First-principles data

formula	space group	functional	formation enthalpy [eV atom⁻¹]
Ag₂CdSnTe₄	I4̄2m	HSE06+D3	-0.21
Cs₂LiVO₄	I4̄	r²SCAN	-2.41
Pb4La4Ti7O24	P3	r²SCANh	-3.09
AgRh₂Ir₃Sb₄Te₂Se₆	P3̄	r²SCAN+rVV10	-0.45